With GW (G0W0 from PBE), we obtain for Mg3ZnO4 (space group Pm-3m) a calculated direct gap E_g,dir of 5.496 eV.